DFT results

Within LDA, GeSiTa<sub>2</sub> [No. 47] (at p = 6 GPa) is found to have an average DOS within approximately ±0.2 eV of the Fermi level of 0.391 states/eV per atom and a mean carrier speed at the Fermi energy of 8.500 10⁵ m/s.